Simulation summary

Within DFT-HSE06, B6N3P2As (#156) is found to have a density of electronic states g(E) within roughly 0.4 eV on either side of the Fermi level of 0.012 states/eV per atom.
Within r²SCAN+SOC, the RbIn4I5 (100) surface (#87) (10.9 Å thick film) is found to have a γ_surf of 0.1 J m-2.
A neutral missing Te atom (next to 6 Sn) in InSn3Te4 (#123) (32-site supercell) was studied in HSE03, where its density of electronic states g(E) within roughly 0.4 eV on either side of the Fermi level equals 0.258 states/eV per atom.
The (010) surface of In3Al2N3P2 (Cm) (5.4 Å film) was studied in DFT-r2SCAN, where its E_vac − E_CBM equals 4.3 eV.
the MgPtNiAl (110) surface (#216) (8.5 Å thick film) was studied in DFT-r2SCAN, where its density of electronic states g(E) within roughly 0.2 eV on either side of the Fermi level equals 0.381 states/eV per atom.
Within r²SCAN+rVV10, CrCo4 (#12) (remark: doubtful) is found to have a density of electronic states g(E) within roughly 0.4 eV on either side of the Fermi level of 1.010 states/eV per atom, a spin polarisation in the vicinity of the Fermi level of -59.42 % and a largest local spin magnetic moment μ_spin of 2.538 Bohr magnetons.
Within r²SCAN+rVV10, a neutral missing Fe atom (site 2 of 2) in LiFeO3 (#1) (30-site supercell) (remark: not the ground state; doubtful: the run may have ended in a false, metastable or unconverged electronic or spin state) is found to have a cell spin magnetic moment of 12 Bohr magnetons and a largest local spin magnetic moment μ_spin of 2.241 Bohr magnetons.
Within MS-B86bl, BeGeSb2 (#122) (remark: doubtful: it includes the strain energy of another functional's geometry) is found to have a formation enthalpy of 0.0 eV atom⁻¹.
Rb5CuBi2 (#166) was studied in DFT-PBEsol, where its C44 equals 1.94 GPa, its maximum phonon frequency at Γ (simulation cell) equals 213.2 cm⁻¹, its Poisson's ratio from the Hill-averaged bulk and shear moduli equals 0.346, its longitudinal wave velocity of the polycrystalline aggregate equals 2.073 km s⁻¹, its S-wave velocity of the polycrystalline material equals 1.006 km s⁻¹ and its Debye temperature ΘD from the average sound velocity equals 97.86 K.
Within DFT-PBEsol, the Mn2GeSe4 (101) surface (#121) (5.1 Å thick film) (remark: not the ground state) is found to have an E_vac − E_CBM of 4.9 eV.
Within r²SCAN+rVV10, a neutral missing Sb atom in ordered In0.75Al0.25P0.5Sb0.5 (#42) (32-atom supercell, elemental reference states) is found to have an E_f of 2.2 eV.
Within DFT (LDA), the MgZn2O3 (100) surface (#31) (9.7 Å thick film) is found to have an E_vac − E_VBM of 5.9 eV.